rMS-RPBEl run on CoNiAgCu (Pmm2) (remark: doubtful: it includes the strain energy of another functional's geometry) finished: formation energy = 0.24 eV atom⁻¹
PET-OMAD-S (machine-learned potential) run on Ca4ZnCu5Ga2 (Amm2) finished: formation energy = -0.25 eV atom⁻¹
WC run on Au6InSb (I4/mmm) finished: formation energy = -0.03 eV atom⁻¹
r2SCAN+D3(BJ) run on Y6Rh2Al5SnGe4 (Amm2) finished: formation energy = -0.95 eV atom⁻¹
MACE-MPA-0 (machine-learned potential) run on Ca2MgNi4Al3 (P-4m2) finished: formation energy = -0.36 eV atom⁻¹
PBEsol run on In2S2Te (Immm) finished: formation energy = -0.37 eV atom⁻¹
rVV10 run on C2H14F4O5SZr (P-1) finished: formation energy = -1.32 eV atom⁻¹
SCAN run on InB4P2As3 (Imm2) finished: formation energy = -0.04 eV atom⁻¹
HSE06 run on Ag4HF3 (Pm-3m) finished: formation energy = -0.68 eV atom⁻¹
PBEsol run on TiCoFe4 (F-43m) finished: formation energy = -0.10 eV atom⁻¹
WC run on HfCo4Ga3 (I4/mmm) (remark: doubtful: it includes the strain energy of another functional's geometry) finished: formation energy = -0.40 eV atom⁻¹
r²SCAN run on BeSn2ZnTe4 (C2/m) (remark: doubtful: it includes the strain energy of another functional's geometry) finished: formation energy = -0.11 eV atom⁻¹
PBEsol run on NbWAu8 (P4/m) finished: formation energy = 0.16 eV atom⁻¹
r²SCAN run on BaCaMnO4 (I4mm) finished: formation energy = -2.69 eV atom⁻¹
PBEsol run on Sc4CSeS2 (P-1) finished: formation energy = -1.66 eV atom⁻¹
RPA@PBEsol run on rhombohedral Ni3C (remark: doubtful: it includes the strain energy of another functional's geometry) finished: formation energy = 0.12 eV atom⁻¹ [observed: Ni3C (hexagonal, R-3c): formation enthalpy = 36 kJ/mol (298 K)]